DFT results

We ran r2SCAN meta-GGA on an O atom (bonded to 3 In and 1 Ga; 3.86 Å from the defect) at an O vacancy holding one H (charge +1; as H on metal; the missing O was bonded to 2 In and 1 Ga; nearest metals Ga at 1.8 Å, In at 2.0 Å, In at 2.4 Å, Zn at 3.2 Å and Zn at 3.3 Å) in amorphous InGaZnO4 generated with a cooling rate of 3 K/ps (remark: such values missed their lab check; a learned potential made the glass) and found that its ¹⁷O quadrupole coupling C_Q (eQV_zz/h) is -2.59 MHz and its EFG asymmetry parameter η is 0.27.

When single K adatom on a free-standing pristine 1T-HfS2 monolayer (at the relaxed adatom position) is calculated with r²SCAN+rVV10 (remark: the spin state depends on the k-mesh), the Hirshfeld spin moment of K is 0.00 μB and the total magnetization is 1 μB.

When the reaction C4H10O3P* + H2O → BuPO3H2 + OH* at a full inhibitor layer of butylphosphonic acid (bound by BuPO3H2 → PC4H10O3* + ½ H2; 5.4 per nm²) on bare W(110) (1.48 nm² cell, gas at 10 Pa) is calculated with transition-state theory on optB88-vdW//r²SCAN+rVV10 (remark: r2SCAN+rVV10 missed its lab check on layers' densities and losses; other bonds change too), the log10(k_rev/s⁻¹) at 250 °C is 10.7, the −k_B d ln k_des/d(1/T) of the gaseous product at 250 °C is 1.05 eV and the base-10 logarithm of the product desorption rate constant in s⁻¹ at 250 °C is 12.7.

We ran GGA-PBEsol on Nb2GaC MAX phase [P63/mmc] (r2SCAN structure) and found that its v_F (Fermi-surface average) is 5.35 ×10⁵ m/s.